Simulation summary

We ran r²SCAN on hexagonal LiBa₄SbSe₃ in P6₃/mmc, #194 and found that its ΔE for Se(s) release is 4.76 eV atom⁻¹ and its weight loss as selenium in the first decomposition step is 25.9 %. We ran r²SCAN+rVV10 on rhombohedral NaInSe₂ in R3̄m, #166 and found that its ΔE for Se(s) release is 1.29 eV atom⁻¹ and its weight loss as selenium in the first decomposition step is 13.4 %. When monoclinic Tl₂HfSe₃ in P2₁/m, #11 is calculated with r²SCAN+rVV10, the ΔE for Se(s) release is 1.53 eV atom⁻¹ and the weight loss as selenium in the first decomposition step is 9.6 %. When orthorhombic KCuZrSe₃ in Cmcm, #63 is calculated with r²SCAN+rVV10, the ΔE for Se(s) release is 1.45 eV atom⁻¹ and the weight loss as selenium in the first decomposition step is 13.7 %.